Simulation summary

PBEsol predicts that Ir1 Mg1 Ni1 Zr1 (F$\bar{4}$3m, no. 216) has a volume of 15.5 Å³/atom. r2SCAN gives Ta2 W1 (I4/mmm, no. 139) a volume of 17.2 Å³/atom. BEEF-vdW gives Co2 Cr1 Te4 (P$\bar{4}$2m, no. 111) (remark: not the ground state; doubtful) a volume of 27.5 Å³/atom. HSE06 predicts that C4 Hf1 Nb2 Ta1 (Cmmm, no. 65) has a volume of 11.3 Å³/atom. r2SCAN+rVV10 gives Co3 Fe2 Ga2 Rh1 (Fmmm, no. 69) a volume of 12.0 Å³/atom. SCAN predicts that Cd1 Mg2 Sn1 Te4 (P2/m, no. 10) has a volume of 28.1 Å³/atom. EAM (force field) predicts that Fe1 Ti4 (I4/m, no. 87) (at p = 6 GPa) has a volume of 15.4 Å³/atom. PET-MAD-S 1.6 (machine-learned potential) gives Al2 Ga1 P3 (Imm2, no. 44) a volume of 20.4 Å³/atom.